## Bi12 In3 Mn1 O28 (space group P1)
r²SCANh results
remark: the magnetic order is undecided
largest atomic moment: 2.50 μB
magnetisation: 0.04 T